We ran RPBE ΔSCF on r2SCAN+rVV10 geometries on a surface Co atom (bonded to 9 Co, and to C and Al of the adsorbate; 0.1 Å above the adsorbate-free surface's top heavy atom) beside the adsorbed product of the step AlMe* → Al* + Me* (earlier: AlMe3 monomer dissociates at its bond to Me, then the fragment gives Me to the face) on clean (0001) surface of cobalt (at a coverage of 1.19/nm²) (remark: its lab check passed, but had no case like this; its calibration, in a metal, may not carry over; the product may have lower forms; about the mean of a spin-split line) and found that its Co 2p3/2 core-level binding energy (CLBE, Fermi-level reference, aligned to one measured peak) is 778.10 eV.